Calculated properties

r2SCAN run on AlN in P63mc, ordered substitutional alloy with Ca occupying 1/8 of the Al sites, wurtzite structure, neutral Al7CaN8 cell of symmetry Cm, in shear on (10-10) along [-12-10], other stresses relaxed (remark: the cell distorts with no load, and only one orientation of that was followed) finished: energy increase ΔE relative to the unsheared crystal at 21% shear strain = 114.3 meV/atom, energy increase ΔE relative to the unsheared crystal at 21.9% shear strain = 121.8 meV/atom, energy increase ΔE relative to the unsheared crystal at 22.8% shear strain = 129.3 meV/atom, energy increase ΔE relative to the unsheared crystal at 24.5% shear strain = 140.1 meV/atom
r2SCAN run on NTi in Fm-3m, under [111] uniaxial compressive stress finished: strain energy at 21% compressive strain = 602.4 meV/atom, strain energy at 22% compressive strain = 651.2 meV/atom
r2SCAN run on Al in Fm-3m, under (111)[-1-12] shear, all other stress components relaxed (remark: past the first instability in r2SCAN) finished: energy increase ΔE relative to the unsheared crystal at 17.5% shear strain = 62.4 meV/atom, energy increase ΔE relative to the unsheared crystal at 21% shear strain = 86.1 meV/atom, energy increase ΔE relative to the unsheared crystal at 22.6% shear strain = 97.3 meV/atom, energy increase ΔE relative to the unsheared crystal at 24.5% shear strain = 110.4 meV/atom, energy increase ΔE relative to the unsheared crystal at 28% shear strain = 134.3 meV/atom
r2SCAN run on Si in Fd-3m, ordered substitutional alloy with C occupying 1/16 of the Si sites, Si15C (F-43m), uncharged cell, stretched in the [111] direction with all other strains free to relax finished: strain energy at 1% tensile strain = 1.2 meV/atom, strain energy at 2.5% tensile strain = 7.2 meV/atom, strain energy at 5% tensile strain = 27.9 meV/atom, strain energy at 7.5% tensile strain = 60.1 meV/atom, strain energy at 8.8% tensile strain = 79.6 meV/atom, strain energy at 10% tensile strain = 100.6 meV/atom
r2SCAN run on La2O3 in P-3m1, A-type structure, in tension along [10-10], other stresses relaxed finished: strain energy at 26.2% tensile strain = 184.1 meV/atom, strain energy at 27.5% tensile strain = 196.0 meV/atom
r2SCAN run on O2Si in P3121, α-quartz structure, uniaxial tension along [2-1-10], all other stress components relaxed finished: strain energy at 15% tensile strain = 88.8 meV/atom, strain energy at 17.5% tensile strain = 125.8 meV/atom, strain energy at 20% tensile strain = 169.4 meV/atom, strain energy at 22.5% tensile strain = 219.6 meV/atom, strain energy at 25% tensile strain = 276.0 meV/atom, strain energy at 27.5% tensile strain = 338.4 meV/atom
r2SCAN run on Nb in Im-3m, under (001)[100] shear, all other stress components relaxed finished: energy increase ΔE relative to the unsheared crystal at 1.4% shear strain = 0.1 meV/atom, energy increase ΔE relative to the unsheared crystal at 3.5% shear strain = 0.7 meV/atom
r2SCAN run on MgO in Fm-3m, under uniaxial tension along [110], all other stress components relaxed finished: strain energy at 1% tensile strain = 1.0 meV/atom, strain energy at 2.5% tensile strain = 5.7 meV/atom, strain energy at 5% tensile strain = 21.5 meV/atom, strain energy at 7.5% tensile strain = 45.7 meV/atom, strain energy at 10% tensile strain = 76.6 meV/atom, strain energy at 12.5% tensile strain = 112.8 meV/atom
r2SCAN run on InP in F-43m, under (111)[1-10] shear, all other stress components relaxed finished: energy increase ΔE relative to the unsheared crystal at 1.4% shear strain = 0.4 meV/atom, energy increase ΔE relative to the unsheared crystal at 3.5% shear strain = 2.6 meV/atom, energy increase ΔE relative to the unsheared crystal at 7% shear strain = 10.5 meV/atom, energy increase ΔE relative to the unsheared crystal at 10.5% shear strain = 23.3 meV/atom, energy increase ΔE relative to the unsheared crystal at 14% shear strain = 40.7 meV/atom, energy increase ΔE relative to the unsheared crystal at 17.5% shear strain = 62.2 meV/atom
r2SCAN run on Au in Fm-3m, in tension along [100], other stresses relaxed (remark: past the first instability in r2SCAN) finished: strain energy at 25% tensile strain = 155.2 meV/atom, strain energy at 27.5% tensile strain = 184.6 meV/atom, strain energy at 30% tensile strain = 214.7 meV/atom, strain energy at 32.5% tensile strain = 245.0 meV/atom, strain energy at 35% tensile strain = 274.9 meV/atom, strain energy at 37.5% tensile strain = 304.0 meV/atom
r2SCAN run on AsGa in F-43m, under uniaxial tension along [100], all other stress components relaxed finished: strain energy at 15% tensile strain = 141.1 meV/atom, strain energy at 17.5% tensile strain = 190.2 meV/atom, strain energy at 20% tensile strain = 245.0 meV/atom, strain energy at 22.5% tensile strain = 304.6 meV/atom, strain energy at 25% tensile strain = 367.5 meV/atom, strain energy at 27.5% tensile strain = 432.7 meV/atom
r2SCAN run on HfO2 in P21/c, baddeleyite structure, axes a < b < c, β = 100°, in tension along [010], other stresses relaxed finished: strain energy at 10.9% tensile strain = 116.6 meV/atom, strain energy at 11.2% tensile strain = 123.4 meV/atom, strain energy at 11.6% tensile strain = 129.2 meV/atom
r2SCAN run on Mo in Im-3m, under [100] uniaxial compressive stress finished: strain energy at 0.8% compressive strain = 1.3 meV/atom, strain energy at 2% compressive strain = 8.3 meV/atom, strain energy at 4% compressive strain = 34.6 meV/atom, strain energy at 6% compressive strain = 80.4 meV/atom, strain energy at 8% compressive strain = 146.0 meV/atom, strain energy at 10% compressive strain = 227.6 meV/atom
r2SCAN run on N4Si3 in P63/m, β-Si3N4 structure, (0001)[-12-10] shear, other stress components relaxed finished: energy increase ΔE relative to the unsheared crystal at 1.4% shear strain = 0.7 meV/atom, energy increase ΔE relative to the unsheared crystal at 3.5% shear strain = 4.4 meV/atom, energy increase ΔE relative to the unsheared crystal at 7% shear strain = 17.4 meV/atom, energy increase ΔE relative to the unsheared crystal at 10.5% shear strain = 39.1 meV/atom, energy increase ΔE relative to the unsheared crystal at 14% shear strain = 69.3 meV/atom, energy increase ΔE relative to the unsheared crystal at 17.5% shear strain = 107.8 meV/atom
r2SCAN run on Si2W in I4/mmm, C11b structure, under hydrostatic tensile stress (remark: past the first instability in r2SCAN) finished: strain energy at 10% mean linear strain = 627.7 meV/atom, strain energy at 12% mean linear strain = 844.9 meV/atom, strain energy at 14% mean linear strain = 1068.1 meV/atom
r2SCAN run on Al2O3 in R-3c, corundum phase, under uniaxial tensile stress in the [10-10] direction finished: strain energy at 1% tensile strain = 1.1 meV/atom, strain energy at 2.5% tensile strain = 6.8 meV/atom, strain energy at 5% tensile strain = 25.7 meV/atom, strain energy at 7.5% tensile strain = 54.2 meV/atom, strain energy at 8.8% tensile strain = 71.2 meV/atom, strain energy at 10% tensile strain = 89.4 meV/atom
r2SCAN run on CSi in P63mc, polytype 4H, shear plane (10-10), shear direction [0001], other σij = 0 finished: energy increase ΔE relative to the unsheared crystal at 1.4% shear strain = 1.1 meV/atom, energy increase ΔE relative to the unsheared crystal at 3.5% shear strain = 6.8 meV/atom, energy increase ΔE relative to the unsheared crystal at 7% shear strain = 27.2 meV/atom, energy increase ΔE relative to the unsheared crystal at 10.5% shear strain = 60.8 meV/atom, energy increase ΔE relative to the unsheared crystal at 14% shear strain = 107.1 meV/atom, energy increase ΔE relative to the unsheared crystal at 17.5% shear strain = 165.2 meV/atom
r2SCAN run on CdTe in F-43m, in tension along [100], other stresses relaxed finished: strain energy at 1% tensile strain = 0.3 meV/atom, strain energy at 2.5% tensile strain = 1.7 meV/atom, strain energy at 5% tensile strain = 6.9 meV/atom, strain energy at 7.5% tensile strain = 16.1 meV/atom, strain energy at 10% tensile strain = 29.3 meV/atom, strain energy at 12.5% tensile strain = 46.7 meV/atom
r2SCAN run on BaO3Ti in P4mm, tetragonal perovskite structure, in tension along [100], other stresses relaxed (remark: in r2SCAN the structure is unstable, or nearly so, even before it's strained) finished: strain energy at 15% tensile strain = 136.3 meV/atom, strain energy at 17.5% tensile strain = 173.6 meV/atom, strain energy at 20% tensile strain = 212.2 meV/atom, strain energy at 22.5% tensile strain = 251.6 meV/atom, strain energy at 25% tensile strain = 291.3 meV/atom, strain energy at 27.5% tensile strain = 330.8 meV/atom
r2SCAN run on LiTaO3 in R3c, LiNbO3-type structure, in biaxial tension in (10-10), equal strains in the plane, free along its normal (remark: past the first instability in r2SCAN) finished: strain energy at 6% biaxial strain = 60.6 meV/atom, strain energy at 8% biaxial strain = 96.8 meV/atom, strain energy at 9% biaxial strain = 115.1 meV/atom, strain energy at 10% biaxial strain = 132.9 meV/atom